Calculated properties

formula  symmetry  system  method  remark  result
alpha-Al2O3  R-3c  Mo on Al's site, charge +2, spin 1/2, about C1 symmetry, nucleus: Al with 6 O at 1.85 to 1.98 Å, 3.57 Å from the atom with the most spin  PBEsol on HSE06 geometries  the isotropic part lacks core polarization  isotropic hyperfine parameter a for ²⁷Al 10.6 MHz; axial part b of the aluminum-27 hyperfine interaction (A∥ = A<sub>iso</sub> + 2b) 1.12 MHz
a single Ni adatom on Ir(100)  -  -  transition-state theory on r²SCAN+rVV10  this method missed its lab check on barriers; functionals disagree on its spin; the prefactor is assumed, and may be tenfold off  adatom-surface atom exchange rate per path at 25 °C 5.8e-11 s⁻¹; adatom-surface atom exchange rate per path at 100 °C 2.2e-06 s⁻¹; adatom-surface atom exchange rate per path at 250 °C 0.37 s⁻¹; adatom-surface atom exchange rate per path at 400 °C 300 s⁻¹
WOF4 adsorbed on Si-terminated tetragonal WSi2(112) precovered with 14.5 Si per nm²  -  1.24 nm² cell  optB88-vdW//rev-vdW-DF2  the same calculation in rev-vdW-DF2 missed its lab check on clean surfaces; an adsorbed state may be short-lived; the search may have missed a lower arrangement of the layer  E<sub>ad</sub> (negative = bound) -0.83 eV; adsorption energy penalty vs. the clean surface (positive = weaker binding) -0.14 eV
the gas-phase dissociative ionization e⁻ + Te(OiPr)2 → Te(OiPr)⁺ + OiPr + 2 e⁻  -  -  r²SCAN-D4//ωB97X-D3(BJ)  not checked against measurements  E<sub>th</sub> (thermochemical, 0 K) 10.21 eV
zinc-blende GaAs  F-43m  Au on Ga's site, charge +1, spin 3/2, about C3v symmetry, nucleus: As with 4 Ga at 2.45 to 2.46 Å, 6.17 Å from the atom with the most spin, mean of 3 alike  PBEsol on HSE06 geometries  the ground state is unsure; not a gapped ground state in this method  arsenic-75 quadrupolar coupling constant C<sub>Q</sub> 6.61 MHz; atomic spin population (Voronoi partitioning) 0.036 electrons
adsorbate-free Mo(110) surface  -  ordered monolayer of the carboxylic acid C8H8O2 (R-COOH → RCOO* + ½ H2, R = benzyl), Γ = 4.09 molecules nm⁻², 2/cell  optB88-vdW on rev-vdW-DF2 geometries  this kind of calculation missed its lab check; such changes were mostly too negative; noisy by about 0.05 eV; a carboxylate has bent over, and binds through its carbon too  work function shift relative to the uncoated surface -0.65 eV
the gas-phase protolysis TaI5 + H2O2 → Ta(OOH)I4 + HI  -  -  transition-state theory with Eckart tunneling on PW6B95-D3(BJ)//ωB97X-D3(BJ)  the same calculation in ωB97M-V missed its lab check on rates  log10 of the high-pressure-limit rate constant (cm³ molecule⁻¹ s⁻¹) at 100 °C -17.9; log10 of the high-pressure-limit rate constant (cm³ molecule⁻¹ s⁻¹) at 200 °C -17.3; log10 of the high-pressure-limit rate constant (cm³ molecule⁻¹ s⁻¹) at 300 °C -16.8; log10 of the high-pressure-limit rate constant (cm³ molecule⁻¹ s⁻¹) at 400 °C -16.4
amorphous indium gallium zinc oxide with an atomic ratio of In:Ga:Zn = 4:1:1  -  metal atom (of those within 4 Å) whose 1s level changes most at an O vacancy (charge +2)  r²SCAN ΔSCF  not checked against measurements; a learned potential made the glass; some sites include a lasting rearrangement of the glass  dispersion (1 s.d.) of zinc 2p core-level shifts among the 7 such sites occupied by zinc 0.21 eV
reaction NiCp(NO)* → Ni(Cp)* + NO* on Al/Ni-terminated NiAl(110) precovered with 10.7 H per nm²  -  0.94 nm² surface supercell  r²SCAN+rVV10//rev-vdW-DF2  the same calculation in rev-vdW-DF2 missed its lab check on clean surfaces' barriers; the barrier may be too high, as the path starts above the reactants' lowest state; the layer rearranges into a higher form than its reference, and a lower one may exist  E<sub>a</sub>,app (from the gas-phase reactant) -1.24 eV; transition-state destabilisation relative to the clean surface, both energies referenced to the gas (positive = less stable) 0.63 eV
RuCl₄(ads) on CH₃-precovered Ru(0001) with a CH₃ areal density of 5.9 × 10^14 cm⁻²  -  surface cell area 1.02 nm²  optB88-vdW//rev-vdW-DF2  the same calculation in rev-vdW-DF2 missed its lab check on clean surfaces; it may split as it lands  adsorption energy penalty vs. the clean surface (positive = weaker binding) 1.63 eV
amorphous In-Zn oxide (In:Zn = 5:1)  -  O atom (bonded to 4 In; 2.79 Å from the defect) at an O vacancy (charge 0; the missing O was bonded to 3 In; nearest metals In at 1.5 Å, In at 1.9 Å, In at 2.7 Å, In at 2.8 Å and Zn at 2.9 Å)  r2SCAN  not checked against measurements; a learned potential made the glass; with the core hole its sign may differ  initial-state ΔBE(O 1s) vs. the O mean in the defect-free film 0.42 eV; ΔE<sub>B</sub>(O 1s, initial state) with respect to the same site in the defect-free cell -0.04 eV
pre-reaction complex of the gas-phase protolysis TiCl<sub>4</sub> + CH<sub>3</sub>C(O)OH → Ti(CH<sub>3</sub>C(O)O)Cl<sub>3</sub> + HCl  -  singlet spin state  r²SCAN-D4//ωB97X-D3(BJ)  not checked against measurements  enthalpy relative to the separated reactants at 298 K -49.7 kJ/mol
amorphous indium gallium zinc oxide with an atomic ratio of In:Ga:Zn = 3:2:1  -  O atom (bonded to 4 In at 2.14 to 2.44 Å), no defects, quench #4  LAK on r²SCAN geometries  such values missed their lab check; a learned potential made the glass  ¹⁷O quadrupole coupling constant (C_Q) 3.16 MHz
CoSi<sub>2</sub> (cobalt disilicide)  Fm-3m, No. 225  B trapped at a vacancy of Co, B in 8-fold Si coordination  r2SCAN  -  shortest B-Si interatomic distance 2.28 Å; distance from B to the nearest ideal Co lattice site (vacant) 0.00 Å
β-silicon nitride  -  pair made of Ge on the Si site and O on the N site (Ge<sub>Si</sub>–O<sub>N</sub>), lowest-energy configuration for each charge state  DD-r²SCAN  not checked against measurements  transition level (1−/1+) above E<sub>v</sub> 3.58 eV; pressure coefficient of the energy separation from the VBM up to the (+1/-1) level 4 meV/GPa; pressure dependence of the (+1/-1) level depth below E<sub>C</sub>, d(E<sub>C</sub> − E<sub>T</sub>)/dP 10 meV/GPa
clean Cu<sub>2</sub>O(111) surface  -  top Cu atom (originally bonded to 1 O) carrying 1 Cl and 2 py (the surface has 1 H on its O atoms; py = pyridine), surface unit cell of 1.24 nm²  r²SCAN+rVV10  another spin state is close in energy; crowded by its periodic images; its electronic state is in doubt  Bader charge of the Cu atom 0.58 e; sum of the Bader charges of the ligands -0.55 e; distance the Cu atom is displaced outwards 2.00 Å; number of bonds still linking the Cu atom to the surface 0
reaction Mo(cyclo[CCHCHCHCH])(Cp)* → Mo(Cp)* + cyclo[CCHCHCHCH]* on Mo/Si-terminated tetragonal MoSi2(110)  -  -  harmonic transition-state theory on optB88-vdW//rev-vdW-DF2  the same calculation in rev-vdW-DF2 missed its lab check on barriers; the saddle has no imaginary mode on a rigid slab  log₁₀(k_−1/s⁻¹), reverse step, per site with θ = 1 for each reacting adsorbate, T = 300 °C 8.2
hexagonal La<sub>2</sub>O<sub>3</sub>(0001) with 5.8 HBr nm⁻² adsorbed on the initially clean surface  -  reaction HBr(g) → HBr(surface, split or whole), surface unit cell of 1.20 nm²  rev-vdW-DF2//r²SCAN+rVV10  not checked against measurements; a rebuilt layer, which a real surface needn't reach  integral reaction energy at this coverage, averaged from zero coverage -1.99 eV; coverage-averaged reaction energy, 3.3 nm⁻² → this coverage -1.76 eV
amorphous InGaZnO<sub>4</sub> surface model (OH coverage = 6.9 nm⁻²)  -  band of the O-H stretch of hydrogen-bonded OH bonded to Ga and In (one mode per cell) at the reacting site after the step O-H* + O-AlCl2* → (O)2AlCl* + HCl (earlier: AlCl3 monomer binds at O-H and loses Cl as HCl), 1.2 nm² supercell  r²SCAN+rVV10  such values missed their lab check in r2SCAN+rVV10; one small patch, and a learned potential made the glass; other bonds also changed, which the equation doesn't show; the product may have lower forms; rough for a hydrogen-bonded group  anharmonic wavenumber estimated from a Morse potential 2614 cm⁻¹
HfSiO4  I41/amd  La on Hf's site next to a vacancy of O, charge 0, spin 1/2, about Cs symmetry, nucleus: O with 1 Si at 1.64 Å and 2 Hf at 2.11 to 2.32 Å, 3.29 Å from the atom with the most spin, mean of 2 alike  DD-PBE0 on HSE06 geometries  this charge is never the stable one; the sign means little, as η is near 1  eQV_zz/h at the ¹⁷O nucleus -3.03 MHz
wet-chemical oxidation of the Ge–Ge bond in the germanium model GeH<sub>2</sub>(GeH<sub>3</sub>)-GeH<sub>3</sub> with aqueous H<sub>2</sub>O<sub>2</sub> as the oxidant  -  1 additional explicit water molecule(s), etchant 1 mol/L, single-step oxidation  ωB97M-V/SMD//B3LYP-D4  this method missed its lab check; ωB97M-V's barriers for Ge and SiGe are far above those from measured etch rates  Gibbs free energy of activation ΔG‡ at 25 °C for the greatest climb from the reactants or any previously reached minimum 181.5 kJ/mol; log₁₀(k<sub>TST</sub>/s⁻¹) per bond (25 °C, [etchant] = 1 M) -19.0; base-10 logarithm of the second-order rate constant per bond in L/(mol·s) from the Eyring equation at 25 °C and infinite dilution -19.0
entrance-channel complex of the gas-phase RuH<sub>2</sub>(PF<sub>3</sub>)<sub>3</sub> + NH<sub>3</sub> → RuH<sub>3</sub>(NH<sub>2</sub>)(PF<sub>3</sub>)<sub>3</sub> oxidative addition  -  singlet spin state  PBE0-D3(BJ)//ωB97X-D3(BJ)  not checked against measurements  enthalpy relative to the separated reactants at 298 K -132.2 kJ/mol
wurtzite AlN with Ca on 8.33% of the cation sites and Zr on 8.33% of the cation sites  -  (0001) film at 0% biaxial strain, one quasi-random Al40Ca4Zr4N48 cell, lowest unconstrained path found for polarization reversal in 48 formula units  r2SCAN  not checked against measurements  energy barrier to polarisation reversal, ΔE<sub>b</sub> 74.0 meV per formula unit
amorphous ternary oxide containing gallium and zinc in a mole ratio of 5 to 1  -  H atom (neighbours Ga at 1.69 Å (which has 4 O), Ga at 1.87 Å (3 O); nearest O at 2.54 and 2.59 Å) at an O vacancy holding two H (charge 0; as two H on metals; the missing O was bonded to 2 Ga and 1 Zn; nearest metals Ga at 1.7 Å, Ga at 1.9 Å, Zn at 2.0 Å, Ga at 3.0 Å and Ga at 3.2 Å)  r2SCAN  such values missed their lab check, which had only other elements; a learned potential made the glass  C_Q(²H) 0.057 MHz; asymmetry parameter of the nuclear quadrupole interaction 0.20
N-on-O substitutional defect near the amorphous HfO<sub>2</sub>/amorphous InGa<sub>3</sub>Zn<sub>2</sub>O<sub>8</sub> heterointerface  -  0.1 Å from interface 1 in a-InGa<sub>3</sub>Zn<sub>2</sub>O<sub>8</sub>, coordinated by 2 Hf and 1 In  HISS  one site in one model; includes a wider rearrangement of the stack; not converged with the cell's size; the same calculation in HSE06 missed its lab check  Hubbard U of the defect level, U_eff, with q = +4 as the middle charge state 0.74 eV; Hubbard U of the defect level, U_eff, with q = +3 as the middle charge state 0.42 eV
HfO2  Pca21  F on O's site next to Sc on Hf's site, charge -1, spin 1/2, on the O site with 3 Hf at a mean 2.10 Å, about C1 symmetry, nucleus: Sc with 6 O at 2.11 to 2.36 Å and 1 F at 2.14 Å, part of the defect, 3.89 Å from the atom with the most spin  PBEsol on HSE06 geometries  transition-metal guests' couplings missed their lab check; this charge is never the stable one; the electron may be partly the host's own  isotropic ⁴⁵Sc hyperfine coupling constant A<sub>iso</sub> -2.36 MHz; anisotropic hyperfine constant b of ⁴⁵Sc (A∥ = a + 2b) -0.97 MHz
hexagonal boron nitride  -  pair made of N on the B site and the B vacancy (N<sub>B</sub>–V<sub>B</sub>), at the measured lattice, charge 0, spin 1/2, about Cs symmetry, nucleus: B with 3 N at 1.39 to 1.49 Å, 1.39 Å from the atom with the most spin  HSE06  in a test radical the isotropic part was over 25% off the all-electron value  isotropic hyperfine parameter a for ¹¹B 9.27 MHz; A<sub>dip</sub>(¹¹B) (A∥ = A<sub>iso</sub> + 2A_dip) 5.98 MHz
the product complex of the gas-phase ligand exchange GeCl3CH3 + Al(CH3)3 → GeCl2(CH3)2 + Al(CH3)2Cl  -  singlet  ωB97M-V//ωB97X-D3(BJ)  not checked against measurements  enthalpy relative to the separated reactants at 298 K -156.0 kJ/mol
O vacancy in the interfacial region between HfO<sub>2</sub> and the In-terminated InP(001) substrate  -  2.1 Å into the amorphous HfO2 from interface 1, the upper cation-terminated (001) face of InP against HfO2, at a site bonded to 3 Hf  TASK  one site in one model; shallow levels aren't counted; includes a wider rearrangement of the stack; a lower structure may be missing  charge state stable throughout the band gap of InP 2 e
Ga at the coincidence interface of Mo(110) with O-terminated α-quartz SiO2(0001)  -  one solute atom per 1.19 nm², matched at 17:6 surface cells, rotated by 4.7°, SiO2 strained by -0.9% and -4.3%  r2SCAN  this method missed its lab check; an idealized interface, with no sites tried inside the SiO2; the partner has distorted; the conductor would break within itself first; the fracture surfaces are metastable; the bare oxygen-rich face may have a lower form  Δ(2γ_int) per solute atom in the Rice-Wang model, solute on the Mo fracture surface (negative = embrittling) -2.08 eV; change in ideal work of separation per area, solute remaining on the Mo surface -0.28 J/m2
Br-terminated Si(100)-(2×1) (one Br per dimer atom)  -  C atom (in CH3; bonded to 3 H, and to Si of the surface) of reacted AlMe2Cl (split into CH3AlBrCl (with Br from the slab, with no bond to the surface) and CH3 (on Si)), θ = 0.85 nm⁻²  PBEsol ΔSCF on r²SCAN+rVV10 geometries  its lab check passed, but had no case like this; other products may be lower  C 1s core ionization energy (relative to the vacuum level of the surface with no adsorbate, calibrated using one experimental peak) 288.61 eV
(-111)-oriented monoclinic ZrO<sub>2</sub> after surface hydroxylation (4.5 × 10¹⁴ OH/cm² in bridging sites)  -  C atom (bonded to 3 H and N; one of 8 alike) of intact adsorbed Hf(NMe2)4, θ = 0.75 nm⁻²  PBEsol ΔSCF on r²SCAN+rVV10 geometries  its lab check passed, but had no case like this; a bond of the surface opens  C 1s core ionization energy (relative to the vacuum level of the surface with no adsorbate, calibrated using one experimental peak) 289.82 eV